Calculated properties

non-crystalline Si3N4 with areal densities of 4.3 F and 4.3 NH per square nanometre, reaction Ru(tmm)(CO)3 → RuC7H6O3* (in which the surface's Si-N bond parts; Ru(tmm)(CO)3 = tricarbonyl(trimethylenemethane)ruthenium), slab cell with a surface area of 1.16 nm² by r2SCAN+rVV10 (remark: one patch of a glass that a learned potential made; the slab has a lower form) → Bader charge of the reacting Si atom at the transition state 3.18 e, Bader charge of the reacting N atom at the transition state -1.70 e, Bader charge of the reacting C atom at the transition state 0.92 e, Bader charge of the reacting O atom at the transition state -1.31 e
amorphous SiO2 with 4.1 OH per nm², reaction PH3 → PH2* + H* (with the H going to the surface's O, opening one of the surface's Si-O bonds), 1.45 nm² cell by r2SCAN+rVV10 (remark: one patch of a glass that a learned potential made; the slab has a lower form) → Bader charge of the reacting Si atom at the transition state 3.25 e, Bader charge of the reacting O atom at the transition state -1.57 e, Bader charge of the reacting P atom at the transition state 0.53 e, Bader charge of the reacting H atom at the transition state 0.52 e